Calculated properties

tetragonal Ga5CoY (#123); GGA-PBEsol; V/N 16.6 Å³ per atom
tetragonal Sr3AsClBr2 (#123); LDA (remark: without LO-TO splitting); top zone-centre optical mode 178 cm-1
antiperovskite Mg3NAs, under 10 GPa; PBEsol0; V/N 13.4 Å³ per atom
cubic ordered Mg0.5Cd0.5Cu (#225); GGA-PBEsol; theoretical electronic band gap 0.00 eV
cubic ordered Mg0.5Zn0.5In2O4 (#216); HSE06; theoretical electronic band gap 3.23 eV
rhombohedral ordered CdS0.2Se0.8 (#160); PET-OMat-S (machine-learned potential); c44 13.41 GPa; Hill-averaged Poisson ratio 0.347; longitudinal acoustic velocity (polycrystalline average) 3.579 km/s; polycrystalline transverse sound velocity 1.732 km/s; Debye temperature (elastic) 188.3 K
tetragonal YLa2MgN (#123); AM05; density of states within about 0.2 eV of the Fermi energy 1.144 states/eV per atom
MoPt2-type Pt2W, ε_biax = +3% in the (001) plane, all other strains zero; HSE06; density of states within about 0.2 eV of the Fermi energy 0.439 states/eV per atom; average vF 6.735 10⁵ m/s; E_strain 59.50 meV per atom; average in-plane stress (tensile positive) 19.53 GPa
Cs2KZrOH5 (I4mm); r²SCAN; reciprocal of the direction-averaged inverse hole effective mass 1.661 m_e
triclinic ZnCuAgSiTeSe3 (#1); HSE06; V/N 24.3 Å³ per atom
tetragonal AuPtCa2N (#123); LDA; density of states within about 0.2 eV of the Fermi energy 0.413 states/eV per atom
GdVO4 (P4/nbm); r²SCANh; net spin moment 1.17 μB/atom
tetragonal Sn2Mn (#123); GGA-PBEsol (remark: not the ground state); lowest q = 0 optical phonon frequency ν_opt (minus sign if imaginary) 64.62 cm-1
CaTiZnGa (F-43m); LDA (remark: doubtful); V/N 17.8 Å³ per atom
rhombohedral Pb3Mg2S5 (#166), -1% strain applied along the [1-100] axis; GGA-PBEsol; E_strain 0.490 meV per atom; uniaxial stress σ (positive in tension) -0.702 GPa
osbornite (TiN), (111) biaxial strain, ε = +1%; SCAN+rVV10; density of states within about 0.2 eV of the Fermi energy 0.411 states/eV per atom; average vF 7.222 10⁵ m/s; E_strain 4.262 meV per atom; average in-plane stress (tensile positive) 5.806 GPa
tetragonal GaMnV (#107), +0.75% strain applied along the [001] axis; LDA (remark: without LO-TO splitting); top zone-centre optical mode 351 cm-1
triclinic Bi2Ca2O7 (#2); GGA-PBEsol; electron effective mass m* 0.29 m_e
Zr4Ti2O3 (C2/m); r²SCAN; theoretical density 6.323 g/cc; mean NN distance 2.227 Å; unit-cell edge length a 5.499 Å; length of lattice vector b 9.527 Å; length of lattice vector c 5.099 Å; lattice angle β of the conventional cell 90.38 °
anatase (TiO2), +0.8% strain applied along the [001] axis; LDA; E_strain 0.230 meV per atom; uniaxial stress σ (positive in tension) 0.832 GPa
cubic BiK3Te4 (#217); r²SCAN (remark: without LO-TO splitting); top zone-centre optical mode 149 cm-1
hexagonal AgLaSb (#194); GGA-PBEsol (remark: without LO-TO splitting); top zone-centre optical mode 178 cm-1
monoclinic ordered HfS1.25Se0.75 (#6); r²SCAN+rVV10; V/N 23.6 Å³ per atom
hexagonal Zn3SeTe2 (#186); r²SCAN50; theoretical electronic band gap 4.00 eV